First-principles data

* NbMo7 (space group R-3m), Zr substituting for Nb, 1 in 4: r²SCAN DOS near EF (about ±0.4 eV) 0.500 states/eV per atom
* Ca4Zn3In (space group I4/mmm): GGA-PBEsol DOS near EF (about ±0.2 eV) 0.581 states/eV per atom, GH 23.76 GPa, Hill Young's modulus EH 58.86 GPa, C11 78.46 GPa, C12 4.20 GPa, C13 29.11 GPa